First-principles data

crystal & space group & theory & result \\
\hline
NaHg$_{4}$SbTe$_{3}$ & R3, #146 & r²SCAN+rVV10 & calculated least direct gap 0.33 eV \\
SrYAlTiO$_{6}$ & P4$_{2}$/n, #86 & HSE06 & calculated least direct gap 4.73 eV; calculated band gap with spin-orbit coupling 4.73 eV \\